Simulation summary

1. Mo (space group Im-3m), in hydrostatic tension: r2SCAN (remark: past the first instability in r2SCAN) separation r(Mo–Mo) of the neighboring atoms pulled apart most on loading to 6% mean linear strain 2.893 Å, separation r(Mo–Mo) of the neighboring atoms pulled apart most on loading to 8% mean linear strain 2.948 Å, separation r(Mo–Mo) of the neighboring atoms pulled apart most on loading to 10% mean linear strain 3.002 Å, separation r(Mo–Mo) of the neighboring atoms pulled apart most on loading to 12% mean linear strain 3.057 Å, separation r(Mo–Mo) of the neighboring atoms pulled apart most on loading to 14% mean linear strain 3.111 Å, separation r(Mo–Mo) of the neighboring atoms pulled apart most on loading to 16% mean linear strain 3.166 Å